r²SCAN predicts that migration of the As_N–V_N pair in cubic ZrN (path: the lowest for long-range travel) (remark: a rival form or path lies close; not checked against measurements) has a migration volume (positive if pressure raises the barrier) of 3.7 Å^3, a rate of change of the diffusion barrier with equibiaxial tensile strain in the (001) plane, lowest value over orientations of -372 meV/%, a biaxial strain sensitivity of the activation energy for migration, (001) plane, tension positive, signed maximum over orientations of 42 meV/%, a lower limit over orientations of the slope of hopping barrier versus tensile strain, uniaxial loading along [100] of -153 meV/% and a maximum strain derivative of the migration barrier over orientations, uniaxial stress along [100] (tensile strain positive) of 188 meV/%. PBEsol gives Zn migration by the vacancy mechanism in wurtzite AlN [P63mc] (path: the lowest for long-range travel within one plane, on Al's site, paired with a vacancy of Al, charge -4) (remark: the pair may not be bound; a rival form or path lies close; not checked against measurements) a migration volume (positive if pressure raises the barrier) of -1.7 Å^3, a dE_m/dε for in-plane biaxial strain, (001) plane (ε > 0 in tension) of 89 meV/%, a lower limit over orientations of the slope of hopping barrier versus tensile strain, uniaxial loading along [100] of -26 meV/% and a maximum strain derivative of the migration barrier over orientations, uniaxial stress along [100] (tensile strain positive) of 122 meV/%.